Simulation summary

LAK run on BaKSb (space group F4̄3m) (remark: doubtful) finished: average electron effective mass = 0.25 m0
HSE06 run on ordered ZnS₀.₅Se₀.₂₅Te₀.₂₅ (space group Pm), biaxially strained by -0.8% in the (001) plane finished: average electron effective mass = 0.18 m0
HSE06+D3(BJ) run on C₁₈H₁₂Cl₄ (space group P1̄) (remark: doubtful: the cell isn't fully relaxed) finished: average electron effective mass = 0.65 m0
WC run on ordered W₀.₅Mo₀.₅S₁.₅Se₀.₅, 2D sheet, uniaxial strain of +2% in the sheet plane, transverse to the shortest primitive vector, no Poisson relaxation finished: average electron effective mass = 0.36 m0
LDA run on Cd₃AsCl₃ (space group Pm) finished: average electron effective mass = 0.15 m0
BEEF-vdW run on PdBaO₃ (space group P6₃/mmc) finished: average electron effective mass = 1.18 m0
GFN1-xTB (tight binding) run on ordered W₀.₅Mo₀.₅S₀.₅Se₁.₅ (space group Pm), uniaxially strained by -1.6% along [010] (remark: doubtful: it relaxed to a cell whose proportions differ from the given one's by over 8%) finished: average electron effective mass = 0.74 m0
r²SCAN run on Na4TeO5 (space group I4), -0.5% biaxial strain in the (110) plane finished: average electron effective mass = 0.51 m0
r²SCAN run on SiO₂ (space group Cc), biaxially strained by +1.5% in the (001) plane finished: average electron effective mass = 0.56 m0 [observed: SiO2 (amorphous): electron mass = 0.5 m_e (film, tunnelling effective mass, thermally grown thin oxide, Fowler-Nordheim tunnelling)]
PBEsol run on BaAl2In2O7 (space group P63/m), at 4.5 GPa finished: average electron effective mass = 0.36 m0
SCAN run on C7H8N4Te (space group P21) (remark: doubtful) finished: average electron effective mass = 5.18 m0
r2SCAN+SOC run on C4H7BrINTe2 (space group Cc), +1% uniaxial strain along [001] (remark: doubtful) finished: average electron effective mass = 3.92 m0